{"compound": "silver bismuth chromium oxide AgBiCr4O14", "space_group": "I4", "method": "r2SCAN", "remark": "has imaginary modes", "static dielectric constant": 22.9}
{"compound": "columbite-(Mn) (MnNb2O6)", "measured": "static permittivity 22.4 (ceramic, microwave frequency)", "method": "r2SCAN+U and HSE06", "static dielectric constant": 22.7}
{"compound": "CsSiB3O7", "space_group": "Pna21", "method": "r2SCAN", "static dielectric constant": 5.2}
{"compound": "PtCr2O8", "space_group": "C2/m", "method": "r2SCAN and r2SCAN+rVV10", "static dielectric constant": 8.8}
{"compound": "zinc nickel tin fluoride ZnNiSnF6", "space_group": "P312", "method": "r2SCAN+U and HSE06", "static dielectric constant": 17.7}
{"compound": "zincochromite (ZnCr2O4)", "method": "r2SCAN+U and HSE06", "static dielectric constant": 9.2}
{"compound": "RhAsS", "space_group": "Pca2_1", "method": "r2SCAN", "static dielectric constant": 19.6}
{"compound": "SrCaCrNbO6", "space_group": "Pc", "method": "r2SCAN+U and HSE06", "static dielectric constant": 23.1}
{"compound": "indium sulfide In2S3", "space_group": "I4_1/amd", "measured": "static permittivity 13.5 (β, 300 K, n-type)", "method": "r2SCAN", "static dielectric constant": 12.6}
{"compound": "barium strontium hafnium oxide Ba2SrHf2O7", "space_group": "I4/mmm", "method": "r2SCAN", "static dielectric constant": 76.5}
{"compound": "strontium zirconium fluoride Sr5Zr3F22", "space_group": "P2_12_12", "method": "r2SCAN", "static dielectric constant": 10.4}
{"compound": "Na2SrMg(PO4)2", "space_group": "C2/c", "method": "r2SCAN", "static dielectric constant": 9.2}
{"compound": "strontium zinc fluoride SrZnF6", "space_group": "P-1", "method": "r2SCAN and HSE06", "static dielectric constant": 11.9}
{"compound": "BaBr2·2H2O", "space_group": "C2/c", "measured": "static permittivity 10.95 (291 K, at 63 MHz, powder value converted to compact solid, high-frequency powder measurement)", "method": "r2SCAN", "static dielectric constant": 8.6}
{"compound": "calcium uranium oxide CaUO4", "space_group": "R-3m", "method": "r2SCAN", "static dielectric constant": 18.1}
{"compound": "bismuth molybdenum oxide Bi10Mo3O24", "space_group": "C2", "method": "r2SCAN", "static dielectric constant": 31.5}
{"compound": "zinc iridium fluoride ZnIrF6", "space_group": "P-31c", "method": "r2SCAN and HSE06", "static dielectric constant": 5.8}
{"compound": "Ba3La2(CO3)5F2", "space_group": "C2/m", "method": "r2SCAN", "static dielectric constant": 10.7}
{"compound": "Co(VO)2(PO4)2", "space_group": "P2_1/c", "method": "r2SCAN+U and HSE06", "static dielectric constant": 9.1}
{"compound": "orthorhombic ZnSiN2", "space_group": "Pna2_1", "method": "r2SCAN", "static dielectric constant": 9.3}
{"compound": "SnTa2O6", "space_group": "C2/c", "method": "r2SCAN", "static dielectric constant": 59.4}
{"compound": "BaZn(SO4)2", "space_group": "P-3", "method": "r2SCAN", "static dielectric constant": 8.4}
{"compound": "manganese gallium fluoride MnGaF5", "space_group": "C2/c", "method": "r2SCAN+U and HSE06", "static dielectric constant": 8.4}
{"compound": "CoSbS", "space_group": "P213", "method": "r2SCAN", "static dielectric constant": 26.7}